## Co3Ni (space group Pmmn)
r2SCAN results
plasma frequency ω_p: 6.23 eV
root mean square (RMS) electron velocity on the Fermi surface: 5.48 ×10⁵ m/s
product of electrical resistivity ρ and carrier mean free path λ: 9.16 ×10⁻¹⁶ Ω m²
lowest Drude plasma frequency: 6.14 eV
highest plasma frequency ω_p in any direction: 6.33 eV
product of bulk resistivity and mean free path (ρ_0λ) along the optimal axis: 7.78 ×10⁻¹⁶ Ω m²

## Ba2PdPaS5 (space group Cmc21)
r²SCAN+rVV10 results
plasma frequency ω_p: 1.65 eV
root mean square (RMS) electron velocity on the Fermi surface: 3.24 ×10⁵ m/s
product of electrical resistivity ρ and carrier mean free path λ: 58.8 ×10⁻¹⁶ Ω m²
lowest Drude plasma frequency: 0.13 eV
highest plasma frequency ω_p in any direction: 2.55 eV
product of bulk resistivity and mean free path (ρ_0λ) along the optimal axis: 25.1 ×10⁻¹⁶ Ω m²

## TcOCl2 (space group Immm)
r²SCAN+rVV10 results
plasma frequency ω_p: 3.69 eV
root mean square (RMS) electron velocity on the Fermi surface: 4.91 ×10⁵ m/s
product of electrical resistivity ρ and carrier mean free path λ: 19.2 ×10⁻¹⁶ Ω m²
lowest Drude plasma frequency: 0.27 eV
highest plasma frequency ω_p in any direction: 5.97 eV
product of bulk resistivity and mean free path (ρ_0λ) along the optimal axis: 8.19 ×10⁻¹⁶ Ω m²

## MoAl5 (space group P321)
r2SCAN results
plasma frequency ω_p: 3.06 eV
root mean square (RMS) electron velocity on the Fermi surface: 5.09 ×10⁵ m/s
product of electrical resistivity ρ and carrier mean free path λ: 29.2 ×10⁻¹⁶ Ω m²
lowest Drude plasma frequency: 2.31 eV
highest plasma frequency ω_p in any direction: 3.38 eV
product of bulk resistivity and mean free path (ρ_0λ) along the optimal axis: 23.6 ×10⁻¹⁶ Ω m²

## LaPtZn (space group Pnma)
r2SCAN results
plasma frequency ω_p: 3.59 eV
root mean square (RMS) electron velocity on the Fermi surface: 3.98 ×10⁵ m/s
product of electrical resistivity ρ and carrier mean free path λ: 16.4 ×10⁻¹⁶ Ω m²
lowest Drude plasma frequency: 2.48 eV
highest plasma frequency ω_p in any direction: 4.44 eV
product of bulk resistivity and mean free path (ρ_0λ) along the optimal axis: 10.9 ×10⁻¹⁶ Ω m²

## TaNiB (space group Pnma)
r2SCAN results
plasma frequency ω_p: 1.14 eV
root mean square (RMS) electron velocity on the Fermi surface: 2.80 ×10⁵ m/s
product of electrical resistivity ρ and carrier mean free path λ: 112 ×10⁻¹⁶ Ω m²
lowest Drude plasma frequency: 1.01 eV
highest plasma frequency ω_p in any direction: 1.24 eV
product of bulk resistivity and mean free path (ρ_0λ) along the optimal axis: 91.8 ×10⁻¹⁶ Ω m²

## BaCoPuS3 (space group Cmcm)
r2SCAN results
plasma frequency ω_p: 0.79 eV
root mean square (RMS) electron velocity on the Fermi surface: 1.55 ×10⁵ m/s
product of electrical resistivity ρ and carrier mean free path λ: 141 ×10⁻¹⁶ Ω m²
lowest Drude plasma frequency: 0.24 eV
highest plasma frequency ω_p in any direction: 1.29 eV
product of bulk resistivity and mean free path (ρ_0λ) along the optimal axis: 55.1 ×10⁻¹⁶ Ω m²

## GdCrOSe2 (space group C2/m)
r2SCAN results
plasma frequency ω_p: 0.54 eV
root mean square (RMS) electron velocity on the Fermi surface: 1.95 ×10⁵ m/s
product of electrical resistivity ρ and carrier mean free path λ: 418 ×10⁻¹⁶ Ω m²
lowest Drude plasma frequency: 0.37 eV
highest plasma frequency ω_p in any direction: 0.67 eV
product of bulk resistivity and mean free path (ρ_0λ) along the optimal axis: 340 ×10⁻¹⁶ Ω m²

## BiSb9 (space group Cm)
r²SCAN+rVV10 results
plasma frequency ω_p: 1.72 eV
root mean square (RMS) electron velocity on the Fermi surface: 7.10 ×10⁵ m/s
product of electrical resistivity ρ and carrier mean free path λ: 126 ×10⁻¹⁶ Ω m²
lowest Drude plasma frequency: 1.63 eV
highest plasma frequency ω_p in any direction: 1.80 eV
product of bulk resistivity and mean free path (ρ_0λ) along the optimal axis: 121 ×10⁻¹⁶ Ω m²

## BaMg4Ag4 (space group I4/m)
r2SCAN results
plasma frequency ω_p: 4.86 eV
root mean square (RMS) electron velocity on the Fermi surface: 7.12 ×10⁵ m/s
product of electrical resistivity ρ and carrier mean free path λ: 16.3 ×10⁻¹⁶ Ω m²
lowest Drude plasma frequency: 4.41 eV
highest plasma frequency ω_p in any direction: 5.67 eV
product of bulk resistivity and mean free path (ρ_0λ) along the optimal axis: 13.0 ×10⁻¹⁶ Ω m²

## Hf4GeAs (space group P4/mcc)
r2SCAN results
plasma frequency ω_p: 3.84 eV
root mean square (RMS) electron velocity on the Fermi surface: 5.66 ×10⁵ m/s
product of electrical resistivity ρ and carrier mean free path λ: 20.4 ×10⁻¹⁶ Ω m²
lowest Drude plasma frequency: 2.31 eV
highest plasma frequency ω_p in any direction: 5.80 eV
product of bulk resistivity and mean free path (ρ_0λ) along the optimal axis: 9.68 ×10⁻¹⁶ Ω m²

## Cs5Au2HCl (space group Cmcm)
r²SCAN+rVV10 results
plasma frequency ω_p: 1.44 eV
root mean square (RMS) electron velocity on the Fermi surface: 2.67 ×10⁵ m/s
product of electrical resistivity ρ and carrier mean free path λ: 67.4 ×10⁻¹⁶ Ω m²
lowest Drude plasma frequency: 0.68 eV
highest plasma frequency ω_p in any direction: 1.82 eV
product of bulk resistivity and mean free path (ρ_0λ) along the optimal axis: 44.6 ×10⁻¹⁶ Ω m²

## ordered CaNiGe0.5Si0.5 (space group P4mm)
r2SCAN results
plasma frequency ω_p: 4.20 eV
root mean square (RMS) electron velocity on the Fermi surface: 4.31 ×10⁵ m/s
product of electrical resistivity ρ and carrier mean free path λ: 12.5 ×10⁻¹⁶ Ω m²
lowest Drude plasma frequency: 2.79 eV
highest plasma frequency ω_p in any direction: 4.75 eV
product of bulk resistivity and mean free path (ρ_0λ) along the optimal axis: 9.71 ×10⁻¹⁶ Ω m²

## Sc5ZrPt6 (space group Immm)
r2SCAN results
plasma frequency ω_p: 5.97 eV
root mean square (RMS) electron velocity on the Fermi surface: 6.14 ×10⁵ m/s
product of electrical resistivity ρ and carrier mean free path λ: 9.10 ×10⁻¹⁶ Ω m²
lowest Drude plasma frequency: 5.52 eV
highest plasma frequency ω_p in any direction: 6.30 eV
product of bulk resistivity and mean free path (ρ_0λ) along the optimal axis: 8.20 ×10⁻¹⁶ Ω m²

## BaCuMg2Se4 (space group Cmcm)
r2SCAN results
plasma frequency ω_p: 1.72 eV
root mean square (RMS) electron velocity on the Fermi surface: 2.26 ×10⁵ m/s
product of electrical resistivity ρ and carrier mean free path λ: 39.9 ×10⁻¹⁶ Ω m²
lowest Drude plasma frequency: 0.91 eV
highest plasma frequency ω_p in any direction: 2.33 eV
product of bulk resistivity and mean free path (ρ_0λ) along the optimal axis: 22.2 ×10⁻¹⁶ Ω m²

## Sc2CoSn6 (space group Cmmm)
r2SCAN results
plasma frequency ω_p: 4.09 eV
root mean square (RMS) electron velocity on the Fermi surface: 5.81 ×10⁵ m/s
product of electrical resistivity ρ and carrier mean free path λ: 17.9 ×10⁻¹⁶ Ω m²
lowest Drude plasma frequency: 3.02 eV
highest plasma frequency ω_p in any direction: 4.97 eV
product of bulk resistivity and mean free path (ρ_0λ) along the optimal axis: 12.5 ×10⁻¹⁶ Ω m²